Within DFT (LDA), ordered Al₀.₅In₀.₅B₂NSb₂ in Cm, monoclinic (remark: doubtful: it includes the strain energy of another functional's geometry) is found to have an energy of mixing from AlB2NSb2 and InB2NSb2 in the P3m1 structure of -15.09 meV/atom.